First-principles data

Q: What does r²SCAN+rVV10 give for an O dangling bond (backed by one Si) near the interface of SiO2 on Si(001) (model 3) (5.3 Å into the amorphous SiO2 from interface 1, total charge 0, reaction: O-H + H′2 → O-H′ + HH′) (remark: one path at one site in one model; the same calculation in HSE06 missed its lab check)?
A: The EIS − [E(neutral passivated site) + E(H2, gas)] is 0.04 eV and the transition state (TS) energy with the non-interacting neutral passivated defect and H2 gas molecule as the reference is 2.78 eV.